| Compound | Symmetry | System | Method | Remark | Result |
|---|---|---|---|---|---|
| cobalt monoaluminide | Pm-3m | relaxed (110)[001] shear, constant hydrostatic P = 8 GPa, stress and strain measured from the pressurized state | r2SCAN meta-GGA | run without spin, though a magnetic state lies lower at the highest stress | true shear stress (at 21% shear strain) 27.6 GPa; true shear stress (at 24.5% shear strain) 29.0 GPa; true shear stress (at 28% shear strain) 29.6 GPa; true shear stress (at 31.5% shear strain) 29.2 GPa; true shear stress (at 35% shear strain) 28.2 GPa |
| MgF2 | P42/mnm | rutile-type structure, in shear on (001) along [010], other stresses relaxed | r2SCAN meta-GGA | - | true shear stress (at 1.4% shear strain) 0.82 GPa; true shear stress (at 3.5% shear strain) 2.05 GPa; true shear stress (at 7% shear strain) 4.06 GPa; true shear stress (at 10.5% shear strain) 6.04 GPa; true shear stress (at 14% shear strain) 7.95 GPa; true shear stress (at 17.5% shear strain) 9.76 GPa |
| CoSn | P6/mmm | CoSn-type structure, in shear on (0001) along [-12-10], other stresses relaxed | DFT (PBEsol) | - | true shear stress (at 1.4% shear strain) 1.10 GPa; true shear stress (at 3.5% shear strain) 2.73 GPa; true shear stress (at 7% shear strain) 5.28 GPa; true shear stress (at 10.5% shear strain) 7.52 GPa; true shear stress (at 14% shear strain) 9.39 GPa; true shear stress (at 17.5% shear strain) 10.8 GPa |
| gallium monoarsenide | F-43m | ordered P-for-As substitution (1 per 8 As sites), electrically neutral F-43m cell of Ga8As7P, shear loading along [11-2] on (111), fully relaxed apart from the imposed shear | r2SCAN meta-GGA | - | true shear stress (at 1.4% shear strain) 0.56 GPa; true shear stress (at 3.5% shear strain) 1.33 GPa; true shear stress (at 7% shear strain) 2.51 GPa; true shear stress (at 10.5% shear strain) 3.52 GPa; true shear stress (at 14% shear strain) 4.37 GPa; true shear stress (at 17.5% shear strain) 5.08 GPa |
| lithium fluoride | Fm-3m | shear plane (111), shear direction [11-2], remaining stresses zero | RPBE | past the first instability in r2SCAN | true shear stress (at 21% shear strain) 5.53 GPa; true shear stress (at 24.5% shear strain) 6.01 GPa; true shear stress (at 28% shear strain) 6.36 GPa; true shear stress (at 31.5% shear strain) 6.54 GPa; true shear stress (at 35% shear strain) 6.62 GPa; true shear stress (at 38.5% shear strain) 6.57 GPa |
| zinc monoselenide | F-43m | shear plane (111), shear direction [11-2], remaining stresses zero | r2SCAN meta-GGA | - | true shear stress (at 21% shear strain) 3.19 GPa; true shear stress (at 24.5% shear strain) 3.48 GPa; true shear stress (at 28% shear strain) 3.72 GPa; true shear stress (at 31.5% shear strain) 3.94 GPa; true shear stress (at 35% shear strain) 4.15 GPa; true shear stress (at 38.5% shear strain) 4.36 GPa |
| TiN | Fm-3m | in shear on (111) along [11-2], other stresses relaxed | DFT (PBEsol) | past the first instability in r2SCAN | true shear stress (at 17.5% shear strain) 35.0 GPa; true shear stress (at 21% shear strain) 39.9 GPa; true shear stress (at 24.5% shear strain) 43.7 GPa; true shear stress (at 28% shear strain) 46.4 GPa; true shear stress (at 31.5% shear strain) 48.8 GPa; true shear stress (at 35% shear strain) 50.7 GPa |
| zirconium(IV) oxide | P21/c | baddeleyite structure, a < b < c, β = 99°, (110)[001] shear, all other stress components relaxed | r2SCAN meta-GGA | - | true shear stress (at 1.4% shear strain) 1.12 GPa; true shear stress (at 3.5% shear strain) 2.81 GPa; true shear stress (at 7% shear strain) 5.57 GPa; true shear stress (at 8.8% shear strain) 6.89 GPa; true shear stress (at 10.5% shear strain) 8.15 GPa; true shear stress (at 12.2% shear strain) 9.27 GPa |
| ruthenium monosilicide | Pm-3m | relaxed shear on the (110) plane in the [001] direction at a fixed hydrostatic pressure of −2 GPa, stress and strain measured from equilibrium at that pressure | r2SCAN meta-GGA | past the first instability in r2SCAN | true shear stress (at 35% shear strain) 15.9 GPa |
| indium monophosphide | F-43m | ordered Cd-for-In substitution (1 per 8 In sites), electrically neutral F-43m cell of In7CdP8, shear loading along [11-2] on (111), fully relaxed apart from the imposed shear | DFT (PBEsol) | - | true shear stress (at 42% shear strain) 3.54 GPa |
| Ni2Al3 | P-3m1 | D5_13, shear on the (10-11) plane in the [-12-10] direction, remaining stresses relaxed to zero | r2SCAN meta-GGA | the indices depend on the axes' setting, which may be turned 180° about c from the usual one | true shear stress (at 1.4% shear strain) 1.35 GPa; true shear stress (at 3.5% shear strain) 3.35 GPa; true shear stress (at 7% shear strain) 6.57 GPa; true shear stress (at 10.5% shear strain) 9.62 GPa; true shear stress (at 14% shear strain) 12.3 GPa; true shear stress (at 17.5% shear strain) 14.6 GPa |
| HfSi2 | Cmcm | C49 structure, axes c < a < b, in shear on (010) along [100], other stresses relaxed | r2SCAN meta-GGA | - | true shear stress (at 1.4% shear strain) 1.66 GPa; true shear stress (at 3.5% shear strain) 4.09 GPa; true shear stress (at 7% shear strain) 7.89 GPa; true shear stress (at 10.5% shear strain) 11.1 GPa; true shear stress (at 14% shear strain) 13.6 GPa; true shear stress (at 17.5% shear strain) 15.2 GPa |
| elemental ruthenium | Fm-3m | shear plane (111), shear direction [1-10], remaining stresses zero | r2SCAN meta-GGA | - | true shear stress (at 1.4% shear strain) 2.14 GPa; true shear stress (at 3.5% shear strain) 5.28 GPa; true shear stress (at 7% shear strain) 10.9 GPa |